DFT results

| crystal | space group | case | functional | result |
|---|---|---|---|---|
| AgCu₂N | #123 | - | DFT-PBEsol | atomic volume 15.1 Å³/atom |
| Ta2MoVC4 | R-3m | +1.5% biaxial strain in the (0001) plane, other dimensions held | DFT-PBEsol | electronic density of states near the Fermi level (within about 0.2 eV) 0.368 states/eV per atom; elastic strain energy 10.87 meV per atom; average of the two in-plane principal stresses (tension taken as positive) 11.20 GPa |